compound & symmetry & system & method & theoretical VBM–CBM gap [eV] \\
\hline
(100)-oriented YCo₂AlC surface & Cmcm, orthorhombic & 5.7 Å film & HSE12s & 0.00 \\
(101)-oriented ScVAu₄ surface & P4/mmm, tetragonal & 12.8 Å film & HSE06 & 0.00 \\
(100)-oriented ZnInNO surface & Pca2₁, orthorhombic & 8.8 Å film & HISS & 2.12 \\
(112̄0)-oriented ErTlSe₂ surface & R3̄m, rhombohedral & 4.1 Å film & HSE06 & 2.75 \\
(110)-oriented Ni₄Zn surface & I4/m, tetragonal & 11.8 Å film & PBEsol+DMFT & 0.00 \\
(100)-oriented U₂Ir₂Sn surface & P4/mbm, tetragonal & 3.8 Å film & LDA & 0.00 \\
ordered MgIn₀.₇₅Ga₀.₂₅ & P4/mmm, tetragonal & - & HSE06 & 0.00 \\
(010)-oriented WIrCo₂ surface & Cmcm, orthorhombic & 8.9 Å film & r2SCAN & 0.00 \\